We ran r²SCAN+rVV10 on Pnma SnS(100)/Fd-3m Si(110), coincidence cell 2 and found that its work of separation is 0.923 J/m², its shortest distance across is 2.17 Å and its interface dipole is -0.902 eV.
We ran r²SCAN+rVV10 on Fm-3m LiCl(100)/I4/mmm Ca2ZnN2(001) and found that its work of separation is 0.924 J/m², its shortest distance across is 2.27 Å and its interface dipole is 2.59 eV.
We ran r²SCAN+rVV10 on Pm-3m NbIr3(100)/Pm-3m KTaO3(100) (remark: this method failed a lab check: work of separation) and found that its work of separation is 0.954 J/m².
We ran r²SCAN+rVV10 on P2_13 RuSi(110)/Pnma Ca3AsN(100) and found that its work of separation is 2.43 J/m², its shortest distance across is 1.73 Å and its interface dipole is 3.57 eV.
We ran r²SCAN+rVV10 on Fddd TiGe2(010)/Fm-3m PbS(111) (remark: this method failed a lab check: work of separation) and found that its work of separation is 0.428 J/m².
We ran r²SCAN+rVV10 on I4/mmm Rb2HgO2(001) on P21/c ZrO2(111) and found that its work of separation is 0.260 J/m², its shortest distance across is 2.86 Å and its interface dipole is -0.469 eV.
When Fm-3m ZrC(100)/Fm-3m CaO(100) is calculated with r²SCAN+rVV10 (remark: this method failed a lab check: work of separation), the work of separation is 2.25 J/m².
When Pnma Co2Si(001)/Pnna BiTaO4(010) is calculated with r²SCAN+rVV10 (remark: this method failed a lab check: work of separation), the work of separation is 1.09 J/m².
We ran r²SCAN+rVV10 on Fm-3m Au(111)/P6_3/mmc MoTe2(0001) (remark: this method failed a lab check: work of separation) and found that its work of separation is 0.836 J/m².
We ran r²SCAN+rVV10 on Fm-3m ScSb(100)/P6_3/mmc Ti2AlN(0001) and found that its work of separation is 2.85 J/m², its shortest distance across is 2.71 Å and its contact potential is -0.598 eV.
We ran r²SCAN+rVV10 on P3_121 AlPO4(0001)/P4_2/mnm SnO2(101) and found that its work of separation is 1.92 J/m², its shortest distance across is 1.77 Å and its interface dipole is 1.56 eV.
We ran r²SCAN+rVV10 on Fm-3m RbF(100) on Cmce Ba2PdF6(100) and found that its work of separation is 0.463 J/m², its shortest distance across is 2.62 Å and its interface dipole is -1.41 eV.
We ran r²SCAN+rVV10 on Fd-3m NdMg2(111)/Pmc2_1 AlGaN2(010) [wurtzite (10-10)] (remark: this method failed a lab check: work of separation) and found that its work of separation is 2.77 J/m².
When P4_2/nmc ZrO2(001)/Pca2_1 HfO2(100) is calculated with r²SCAN+rVV10, the work of separation is 3.49 J/m², the shortest distance across is 2.13 Å and the interface dipole is -0.103 eV.
We ran r²SCAN+rVV10 on P6_3mc CdS(11-20)/R-3m RbLaO2(0001) and found that its work of separation is 0.234 J/m², its shortest distance across is 3.51 Å and its interface dipole is 2.27 eV.
We ran r²SCAN+rVV10 on Fm-3m NaCl(110) on P-43m Cu3TaS4(110), fit 2 and found that its work of separation is 0.661 J/m², its shortest distance across is 2.20 Å and its interface dipole is -0.485 eV.
When P6_3/mcm Sc5Ge3(10-10)/Fddd TiGe2(111), coincidence cell 2 is calculated with r²SCAN+rVV10, the work of separation is 2.70 J/m², the shortest distance across is 2.43 Å and the contact potential is -1.15 eV.
We ran r²SCAN+rVV10 on Fm-3m LiF(100)/Fm-3m MgS(100) and found that its work of separation is 0.332 J/m², its shortest distance across is 2.10 Å and its interface dipole is -0.893 eV.
We ran r²SCAN+rVV10 on P4_2/nmc HfO2(001)/Fm-3m CaS(100) and found that its work of separation is 0.575 J/m², its shortest distance across is 2.52 Å and its interface dipole is 0.597 eV.
When Fm-3m Ag(111) on R-3c InF3(0001) is calculated with r²SCAN+rVV10 (remark: this method failed a lab check: work of separation), the work of separation is 0.593 J/m².
When Fm-3m NaCl(100)/P-4m2 Si3Ge(112) [diamond structure (110)], coincidence cell 4 is calculated with r²SCAN+rVV10, the work of separation is 0.276 J/m², the shortest distance across is 2.23 Å and the interface dipole is -0.901 eV.
When P6_3/mmc Os(10-10)/Fd-3m Ge(100) is calculated with r²SCAN+rVV10 (remark: this method failed a lab check: work of separation), the work of separation is 3.53 J/m².
When Fm-3m YN(100)/I-42m Zr3GeO8(001) is calculated with r²SCAN+rVV10, the work of separation is 1.75 J/m², the shortest distance across is 2.14 Å and the interface dipole is -1.91 eV.
We ran r²SCAN+rVV10 on Pmmn Cu3Al(100)/P2_13 PdGa(110) and found that its work of separation is 2.73 J/m², its shortest distance across is 2.40 Å and its contact potential is 0.358 eV.